Computed values

When La4PtSn3 (space group Pmm2) is calculated with DFT (r2SCAN), the average volume per atom is 30.7 Å^3/atom.